{"formula": "a Si dangling bond (backed by three N) with added Br near the interface of SiO2 on Si3N4", "case": "6.8 Å into the amorphous Si3N4 from interface 1", "xc": "DFT-r2SCAN", "remark": "one site in one model; the site was built around H, so may be tight; a lower structure may be missing; not checked against measurements", "energy change on passivation, atoms exchanged with Br2 molecules, Fermi level at midgap of amorphous Si3N4 (negative if exothermic) [eV]": -0.48, "ΔE_pass for HBr → passivated defect + 1/2 H2, EF at midgap of a-Si3N4 (negative = exothermic) [eV]": 0.05}
{"formula": "C dangling bond (backed by three C, a C on a Si site of the top layer) with added Br near the interface of SiO2 on the polar faces of 4H-SiC (model 4)", "case": "1.1 Å into the 4H-SiC from its (0001) silicon-face interface with SiO2 (interface 1)", "xc": "DFT-r2SCAN", "remark": "one site in one model; the site was built around H, so may be tight; a lower structure may be missing; its depth differs with its charge; not checked against measurements", "passivation energy E_pass vs. Br2 molecules at EF = Ev + Eg/2 of 4H-SiC (exothermic if negative) [eV]": -0.48, "passivation ΔE (exothermic negative) for reaction with HBr giving off 1/2 H2, Fermi level at gap center of 4H-SiC [eV]": 0.05}